Formula & System & Functional & Remark & Result \\
\hline
SiOCH model surface of methylated a-SiO$_2$ (2.8 Si-CH$_3$/nm², 1.4 OH/nm²) & reaction O-H* + SiH3(nBu) → O-SiH2(nBu)* + H2 (SiH3(nBu) = butylsilane), 1.45 nm² periodic slab model & rev-vdW-DF2//r2SCAN+rVV10 & r2SCAN+rVV10 missed its lab check on barriers; one patch of a glass that a learned potential made; the slab may have a lower form & activation barrier (from the adsorbed state) 1.58 eV; transition-state energy (relative to the separated reactants) 1.02 eV \\
Si(111), with one H on each top Si atom & etch step (*Si)SiF3 + HF(g) + HF(g) → *SiH + HF(g) + SiF4(g) (HF breaking the last Si-Si back bond, with a second HF as the proton's relay; once the site has reacted with 2 HF), 1.15 nm² cell & r2SCAN+rVV10 & this method missed its lab check on barriers & activation barrier (from the adsorbed state) 1.65 eV; transition-state energy (relative to the separated reactants) 0.98 eV; reverse barrier (from an intermediate) 3.27 eV \\